Computed values

AlB2-type B2Zr, at the r2SCAN equilibrium geometry / HSE / Fermi velocity averaged over the Fermi surface: 10.7 ×10⁵ m/s
reaction 3 Al(CH3)3(g) + 1/2 [ScBr3]2(g) → Al3Sc(s) + 3 C2H6(g) + 3 CH3Br(g) / optB88-vdW//rev-vdW-DF2 (remark: this method missed its lab check, putting depositions too far uphill) / reaction energy without zero-point or thermal corrections: 2.49 eV / reaction free energy at 200 °C with each gas at 1 bar: 2.29 eV / reaction free energy at 300 °C with each gas at 1 bar: 2.19 eV / reaction free energy at 400 °C with each gas at 1 bar: 2.12 eV
aqueous cleavage of the Ge-Ge bond of Ge(GeH3)(OH)2-GeH3 (a cluster model of germanium) by F⁻ with NH4⁺, associative route in 1 M pre-associated etchant with 3 extra explicit solvent waters / PBE0-D3(BJ)/SMD//B3LYP-D4 (remark: this method missed its lab check; ωB97M-V's barriers for Ge and SiGe are far above those from measured etch rates) / ΔG‡ at 25 °C (maximum rise in G from the reactants or any prior minimum): 111.1 kJ mol⁻¹ / log10 of the per-bond transition state theory rate in s⁻¹ at 25 °C with 1 M preformed etchant complex: -6.7
sinoite (N2OSi2), pair made of a vacant N site and a vacant Si site, most stable configuration of each charge state / DD-r2SCAN (remark: not checked against measurements) / relaxation volume in charge state 0: -17.0 Å³
KCu2Se2 (space group I4/mmm), r2SCAN structure / LAK / ballistic conductance per unit area across the (001) plane: 0.125 ×10¹⁵ S/m² / ballistic conductance per unit area across the (100) plane: 0.375 ×10¹⁵ S/m² / ballistic conductance per unit area across the (110) plane: 0.375 ×10¹⁵ S/m² / ballistic conductance per unit area across the (101) plane: 0.365 ×10¹⁵ S/m² / ballistic conductance per unit area across the (111) plane: 0.369 ×10¹⁵ S/m²
cubic In2O3, substitutional Mo on the In site, In site with C2 symmetry, charge state +3 / r²SCAN / radial distance R of the 4 nearest O atoms from Mo: 1.85 angstrom / harmonic molybdenum–oxygen stretch constant for the 4 closest oxygen atoms: 15.2 eV/Å² / Mo–O distance (5th to 6th nearest O atoms): 2.17 angstrom / Mo–O stretching force constant for the 5th to 6th nearest O atoms: 0.5 eV/Å²
gaseous NiCl2(PMe3)2 / PBE0-D3(BJ) (remark: a ground state's spin is unsure) / ΔEST (ET − ES): 4.9 kJ mol⁻¹
gas-phase reaction Hf(iPr)(NMe2)3 → HfH(NMe2)3 + propene / PBE0-D3(BJ) / imaginary frequency of the transition state (absolute value): 228 cm^-1 / internuclear distance of the partially broken C-H bond in the activated complex: 1.847 angstrom / internuclear distance of the partially broken Hf-C bond in the activated complex: 2.546 angstrom / transition-state Hf-H bond length (bond being formed): 1.899 angstrom